Computed values

Q: What does r²SCAN give for the (100) surface of ferruccite (NaBF4) in Cmcm (ending in F over NaBF2, from the bulk band edges)?
A: The IP is 10.17 eV.

Task: estimate the HSE result for the (011) surface of BiNbO4 in P-1 (ending in O over O, O and Nb, from the bulk band edges).
Answer: IP 8.42 eV